## α-cristobalite SiO2(101) surface with 4.9 single silanol groups per nm², band of the O-H stretch of OH bonded to Ge (one mode per cell) at the reacting site before the step Ge-O-H* + Hf(NMe2)4 → Ge-O-Hf(NMe2)3* + HNMe2 (earlier: GeCl4 binds at O-H and loses Cl as HCl, then H2O replaces the grafted group's Cl with OH, releasing HCl (three times)), 1.6 nm² cell
PBEsol results
remark: such values missed their lab check in r2SCAN+rVV10
harmonic wavenumber: 3699 cm-1